DFT-r2SCAN predicts that a Zn atom (bonded to 3 O; 3.12 Å from the defect) at an O vacancy (charge +2; the missing O was bonded to 1 In, 1 Ga and 1 Zn; nearest metals In at 1.8 Å, Zn at 2.1 Å, Ga at 2.5 Å, Zn at 2.8 Å and Zn at 3.1 Å) in low-density non-crystalline InGaZnO4 (mass density 5.24 g/cm³) (remark: such values missed their lab check; a learned potential made the glass; includes a lasting rearrangement of the glass) has a quadrupole coupling C_Q of ⁶⁷Zn of 41.6 MHz and a field-gradient asymmetry η of 0.78.
r²SCAN with semicore states gives a Zn atom (bonded to 4 O at 1.93 to 2.19 Å) in amorphous Ga-Zn oxide (Ga:Zn = 1:2) (defect-free, quenched sample 2) (remark: such values missed their lab check; a learned potential made the glass) a quadrupole coupling C_Q of ⁶⁷Zn of 20.7 MHz.
r²SCAN with semicore states gives a Zn atom (bonded to 4 O at 1.91 to 2.07 Å) in amorphous indium gallium zinc oxide with an atomic ratio of In:Ga:Zn = 1:1:2 (quenched sample no. 2, free of defects) (remark: such values missed their lab check; a learned potential made the glass) a quadrupole coupling C_Q of ⁶⁷Zn of 21.4 MHz.
LAK on r²SCAN geometries predicts that a Zn atom (bonded to 4 O at 1.89 to 2.05 Å) (the lower in coupling of 2 such) in amorphous indium gallium zinc oxide with an atomic ratio of In:Ga:Zn = 3:2:1 (quenched sample no. 2, free of defects) (remark: such values missed their lab check; a learned potential made the glass) has a quadrupole coupling C_Q of ⁶⁷Zn of -27.3 MHz.